PBEsol run on Ga3P2As (#31) finished: lowest optical phonon at the zone centre (negative if imaginary) = 64.45 cm⁻¹, mean lattice thermal conductivity at 300 K = 33.90 W/(m K), mean lattice thermal conductivity at 300 K with a single isotope of each element = 34.86 W/(m K)
PET-MAD-S 1.6 (machine-learned potential) run on SnCa2O4 (#55), ε_biax = +3% in the (001) plane, all other strains zero finished: lowest optical phonon at the zone centre (negative if imaginary) = 99.89 cm⁻¹